Calculated properties

Crystal; System; Method; Remark; Integrated s spin density within the atom's PAW sphere [electrons]; Atomic p spin population (PAW sphere) [electrons]
a-InGaZnO₄ at a low density of 5.53 g/cm³; "O atom (neighbours Ga at 1.88 Å (which has 4 O), Zn at 2.02 Å (4 O), Zn at 2.04 Å (4 O), In at 2.23 Å (3 O); 4.66 Å from the defect) at an O vacancy holding one H (charge 0; as H on metal; the missing O was bonded to 3 In and 1 Ga; nearest metals Ga at 1.9 Å, In at 2.6 Å, In at 2.6 Å, In at 3.2 Å and Ga at 3.2 Å)"; LAK on r²SCAN geometries; "a learned potential made the glass; this form is never the stable one in HSE06"; 0.006; 0.070